DFT results

Calculations on the reaction CH3OH* → CH2OH* + H* on Ir(211) precovered with 1.6 acac per nm² (1.82 nm² cell, acac: acetylacetonate) with rev-vdW-DF2 (remark: not checked against measurements; the layer has a lower arrangement that the search missed; the search may have missed a lower arrangement of the layer) yield a reaction energy (each species adsorbed separately) of -0.55 eV.